{"formula": "anatase TiO2(001) hydroxylated to 4.7 terminal OH groups/nm²", "case": "surface O atom (bonded to 2 Ti, and to Ti of the adsorbate; 1.1 Å below the adsorbate-free surface's top heavy atom) beside the adsorbed product of the step O-TiCl3* + H2O → O-TiCl2(OH)* + HCl (earlier: TiCl4 binds at O-H and loses Cl as HCl), surface coverage 0.78 nm⁻²", "xc": "r2SCAN+rVV10", "remark": "the real surface's full reconstruction is left out; the product may have lower forms", "shortest O–Ti bond length [Å]": 1.88, "distance from O to its farthest bonded Ti neighbor [Å]": 2.11, "oxygen–titanium bond distance to the adsorbate [Å]": 1.92}